Simulation summary

| Compound | System | Functional | Remark | Base-10 logarithm of the per-site net rate in s⁻¹ at 150 °C, assuming no competing reactions | Base-10 logarithm of the per-site net rate in s⁻¹ at 250 °C, assuming no competing reactions | Base-10 logarithm of the per-site net rate in s⁻¹ at 350 °C, assuming no competing reactions | Base-10 logarithm of the per-site net rate in s⁻¹ at 450 °C, assuming no competing reactions |
|---|---|---|---|---|---|---|---|
| amorphous HfO2 with 6.7×10¹⁴ OH/cm² | reaction O-H* + Si3H8 → O-SiH2(SiH3)* + SiH4, cell footprint 1.19 nm², gas pressure set to 10 Pa | transition-state theory on ωB97M-V//r2SCAN+rVV10 | r2SCAN+rVV10 missed its lab check on sticking probabilities; one patch of a glass that a learned potential made; with estimated vibrations | -6.3 | -5.5 | -4.9 | -4.5 |